orthorhombic Ag$_{7}$Cu [Fmmm]
functional: PBEsol
heat of formation: 0.0 eV per atom

orthorhombic Ca$_{2}$Al$_{2}$S$_{5}$ [Ima2]
functional: PBEsol
heat of formation: -1.5 eV per atom

tetragonal Ir$_{2}$PdAl$_{3}$ [P4/mmm]
functional: HSE06
remark: doubtful: it includes the strain energy of another functional's geometry
heat of formation: -1.1 eV per atom

hexagonal Y$_{3}$Sc$_{3}$PtSi$_{2}$ [P$\bar{6}$2m]
functional: PET-MAD-S 1.6 (machine-learned potential)
heat of formation: -0.8 eV per atom

rhombohedral AuSn$_{2}$ [R$\bar{3}$m]
functional: RPA@r2SCAN
heat of formation: 0.0 eV per atom
measured: AuSn2 (Pbca): formation enthalpy -10.14 kcal/mol, or -0.1466 eV/atom (298.15 K)

rhombohedral MgBi$_{2}$HfO$_{6}$ [R3]
functional: r²SCAN
heat of formation: -2.3 eV per atom

monoclinic Pt$_{3}$Pd$_{6}$Tl$_{2}$Cd [C2/m]
functional: optB88-vdW
remark: doubtful: it includes the strain energy of another functional's geometry
heat of formation: -0.1 eV per atom

orthorhombic Sc$_{4}$Sb$_{3}$Se [Cmmm]
functional: HSE06
heat of formation: -1.3 eV per atom

LaNiAl [P-62m]
functional: r²SCAN
heat of formation: -0.5 eV per atom

cubic ordered Mg$_{0.25}$Zn$_{0.75}$S [P$\bar{4}$3m]
functional: WC
remark: doubtful: it includes the strain energy of another functional's geometry
heat of formation: -1.0 eV per atom

LaEr2Ga [P4/mmm]
functional: MACE-MPA-0 (machine-learned potential)
heat of formation: -0.3 eV per atom

BaSrHfS4 [P21/m]
functional: r²SCAN
heat of formation: -2.2 eV per atom